DFT results

We ran PBEsol on HSE06 geometries on an N vacancy (charge +1; 4.4 Å into the GaN from the interface; nearest its centre are Ga at 1.9 Å, Ga at 2.0 Å and Ga at 2.0 Å) in a stack of SiO2 on GaN(1-100) (remark: atoms' shifts narrowly missed their lab check; one small model of the interface) and found that its initial-state Ga 2p BE with the defect minus that without it, for one atom 1.9 Å from the defect center is 0.97 eV, its defect-induced Ga 2p core-level binding energy shift (initial-state approximation, mean of 3 atoms at 2.0 Å from the defect centre) is 1.00 eV, its defect-induced N 1s core-level binding energy shift (initial-state approximation, mean of 3 atoms at 3.1 Å from the defect centre) is 0.56 eV, its initial-state contribution to the defect-induced N 1s binding-energy shift ΔEB, averaged over 7 atoms 3.2 Å from the defect center (algebraically lower of 2 distinct shifts at that distance) is 0.54 eV, its initial-state contribution to the defect-induced N 1s binding-energy shift ΔEB, averaged over 2 atoms 3.2 Å from the defect center (algebraically higher of 2 distinct shifts at that distance) is 0.57 eV and its initial-state Ga 2p BE with the defect minus that without it, for one atom 3.2 Å from the defect center is 0.39 eV.
We ran PBEsol on HSE06 geometries on an O vacancy (charge 0; 6.3 Å into the amorphous InGaZnO4 from the interface; nearest its centre are Ga at 1.5 Å, In at 1.9 Å and O at 2.6 Å) in a stack of a-HfO₂-coated a-InGaZnO₄ (remark: atoms' shifts narrowly missed their lab check; one small model of the interface; includes a wider rearrangement of the stack) and found that its initial-state Ga 2p BE with the defect minus that without it, for one atom 1.5 Å from the defect center is 0.32 eV, its initial-state In 3d BE with the defect minus that without it, for one atom 1.9 Å from the defect center is 0.29 eV, its initial-state O 1s BE with the defect minus that without it, for one atom 2.6 Å from the defect center is -0.01 eV, its defect-induced ΔEB(O 1s) (initial state, one atom 2.9 Å from the defect center, lower of 2 distinct values there) is -0.17 eV, its initial-state O 1s core-electron binding energy shift (ΔCEBE) induced by the defect on one atom lying 2.9 Å from its centre, the higher in value of 2 classes at that radius is 0.15 eV and its initial-state Ga 2p BE with the defect minus that without it, for one atom 2.9 Å from the defect center is -0.01 eV.
We ran PBEsol on HSE06 geometries on interstitial H (charge +1; 5.4 Å into the GaN from the interface at the N face (000-1) of GaN; nearest its centre are H at 0.0 Å, N at 1.0 Å and Ga at 1.9 Å) in a stack of Al₂SiO₅/GaN(0001) (remark: atoms' shifts narrowly missed their lab check; one small model of the interface) and found that its initial-state Ga 2p BE with the defect minus that without it, for one atom 3.4 Å from the defect center is 0.36 eV and its initial-state N 1s BE with the defect minus that without it, for one atom 3.4 Å from the defect center is 0.33 eV.
When Al on Zn's site with added H (charge +2; 3.6 Å into the amorphous InGaZn4O7 from the interface; nearest its centre are Al at 1.4 Å, H at 1.4 Å and O at 1.7 Å) in a stack of a-HfO₂-coated a-InGaZn₄O₇ is calculated with PBEsol on HSE06 geometries (remark: atoms' shifts narrowly missed their lab check; one small model of the interface), the initial-state Ga 2p BE with the defect minus that without it, for one atom 3.6 Å from the defect center is 0.40 eV, the initial-state O 1s BE with the defect minus that without it, for one atom 3.7 Å from the defect center is 0.42 eV, the initial-state Zn 2p BE with the defect minus that without it, for one atom 3.9 Å from the defect center is 0.45 eV, the initial-state O 1s BE with the defect minus that without it, for one atom 4.2 Å from the defect center is 0.60 eV and the initial-state Zn 2p BE with the defect minus that without it, for one atom 4.3 Å from the defect center is 0.31 eV.